DFT results

Ag$_{2}$CuZr in Pmm2, No. 25 by DFT-r2SCAN (remark: metallic, and in good metals electrons carry most of the heat) → Pugh ratio (K/G) 3.36, longitudinal acoustic velocity 4.19 km/s, S-wave velocity V$_{S}$ 1.94 km/s, average sound speed v$_{avg}$ 2.18 km/s, Debye characteristic temperature 251 K, theoretical minimum κ$_{L}$ 0.67 W m-1 K-1
CaMn2O2(PO4)2 in Fddd by r2SCAN+U shifted to the HSE06 gap → theoretical absorption onset energy minus bandgap 0.56 eV, E$_{onset}$ (direct absorption, α = 10/μm) 3.48 eV, direct contribution to the absorption coefficient at 589 nm 1.8 per μm, η$_{max}$ of an ideal 0.5 μm thick solar cell (direct transitions only) 16.2 %
CeLiCsTe$_{3}$ in P2$_{1}$/m, No. 11 by r2SCAN+rVV10 → ⟨V$_{Bader}$⟩(Cs) 40.3 Å³, ⟨V$_{Bader}$⟩(Li) 4.0 Å³, ⟨V$_{Bader}$⟩(Ce) 21.4 Å³, ⟨V$_{Bader}$⟩(Te) 52.1 Å³
Ni4PdPt5 in Pmmm by DFT-r2SCAN → d$_{NN}$(Ni–Pt) 2.62 Å, shortest Pd–Pd bond length 2.72 Å
PaCr$_{2}$RbO$_{8}$ in C2/m, No. 12 by DFT-r2SCAN → J$_{s}$ 0.10 T
Ba3LaV3O12 in Cm by r2SCAN shifted to the HSE06 gap → n$_{∞}$ 1.98, clamped-ion dielectric permittivity ε(∞) 3.93, refractive index at 589 nm 2.03, long-wavelength refractive-index anisotropy 0.035, Δn at 589 nm 0.038, V-number 31
AmCs$_{4}$O$_{5}$ in I4, No. 79 by DFT-r2SCAN → largest local spin moment inside an integration sphere 3.09 Bohr magnetons
ordered Hf$_{0.5}$Ti$_{0.5}$Pd$_{2}$ in C2/m, No. 12 by DFT-r2SCAN → ⟨V$_{Bader}$⟩(Hf) 12.5 Å³, ⟨V$_{Bader}$⟩(Ti) 10.0 Å³, ⟨V$_{Bader}$⟩(Pd) 18.4 Å³